Simulation summary

Crystal; Symmetry; System; Theory; Result; experimental value
c-BP; -; under uniaxial strain of +3% in the [111] direction; PBE+D3(BJ); calculated electronic band gap 1.12 eV; unstrained BP (zinc blende, F-43m): band gap 1.97 eV (single crystal, 298 K, indirect, electroluminescence)
zinc bismuth bromide Zn₂BiBr; No. 156; -; LAK; "density of states N(E) averaged over approximately EF ± 0.2 eV 0.165 states/eV per atom; mean carrier speed at the Fermi energy 4.109 10⁵ m/s"; -
O1-NiO₂; -; -; r2SCAN0; calculated minimum direct band gap 3.520 eV; -
Cr₃Fe₃Ir₂ intermetallic; No. 187; -; SevenNet-l3i5 (machine-learned potential); C44 35.95 GPa; -